r²SCAN run on In2Nb4N3 in P-6m2, hexagonal finished: volume = 14 Å³/atom
PBEsol run on Sc2Zr3Pb2B8 in P-6m2 finished: volume = 13 Å³/atom
r²SCAN+rVV10 run on ZrRh2SnSb2 in P-4m2, tetragonal finished: volume = 21 Å³/atom
r²SCAN+rVV10 run on Sr2Mg3Se5 in P2/m finished: volume = 28 Å³/atom
r²SCAN run on SrLa12Sn2TcO24 in P-1, triclinic finished: volume = 17 Å³/atom
PBEsol run on Pd6AlSnSi in P-6, hexagonal finished: volume = 15 Å³/atom
r²SCAN run on Ca6SnO8 in Fm-3m, cubic finished: volume = 14 Å³/atom
PBEsol run on Ni4Ga2Ge5 in R-3m, rhombohedral finished: volume = 14 Å³/atom
r²SCAN run on LaNi2Zn3 in P6/mmm finished: volume = 16 Å³/atom
r²SCAN run on NaCa6GdF16 in P-6m2, hexagonal finished: volume = 12 Å³/atom
r²SCAN run on Ni6ZnGa5 in P-6m2, hexagonal finished: volume = 14 Å³/atom
r²SCAN run on TiW4C5 in P63/mmc finished: volume = 10 Å³/atom